Calculated properties

## Cr3Si-type Ti3Pt(111) surface
DFT (r2SCAN) results
work function Φ: 3.59 eV

## Sc6Rh2Sn [Immm], (110) surface
DFT (r2SCAN) results
work function Φ: 3.78 eV

## NbNi2B2(112) surface [I4/mmm, tetragonal]
DFT (r2SCAN) results
work function Φ: 4.81 eV

## Ti2Ta3Mo4(219) surface [I4/mmm, tetragonal]
DFT-LDA results
work function Φ: 4.21 eV

## PrNiGe2 [Cmcm], (111) surface, no spin
DFT (r2SCAN) results
work function Φ: 4.00 eV

## Sr3Ag2(10-11) surface [R-3, rhombohedral]
DFT (r2SCAN) results
work function Φ: 2.71 eV

## ZrTi2Ga4 [I4/mmm], (103) surface
DFT (r2SCAN) results
work function Φ: 3.77 eV

## ZrPd3(221) surface [Pm-3m, cubic]
DFT (r2SCAN) results
work function Φ: 4.22 eV

## Mg5NbRh6(10-10) surface [P-3m1, trigonal]
DFT (r2SCAN) results
work function Φ: 3.98 eV

## Sc2Ir3Al(111) surface [Cmmm, orthorhombic]
DFT (PBEsol) results
work function Φ: 4.15 eV

## Fe4Al3Ge(104) surface [P4/mmm, tetragonal]
DFT (r2SCAN) results
work function Φ: 4.53 eV

## MoRhP(100) surface [Pnma, orthorhombic]
DFT (r2SCAN) results
work function Φ: 4.84 eV